{"formula": "AgBrCl", "sg": "P2/m, no. 10", "xc": "HSE06+D3(BJ)", "atomic volume [Å^3/atom]": 25.2}
{"formula": "Ru₂AlGa", "sg": "P4/mmm, no. 123", "xc": "r2SCAN-L", "atomic volume [Å^3/atom]": 13.5}
{"formula": "BeZn₂S₃", "sg": "P3m1, no. 156", "xc": "HSE06", "atomic volume [Å^3/atom]": 17.9}
{"formula": "ReMn₂Ga", "sg": "Fm3̄m, no. 225", "xc": "HSE12", "remark": "doubtful: the cells may be in different spin or electronic states, so their differences needn't come from the stated change", "atomic volume [Å^3/atom]": 12.0}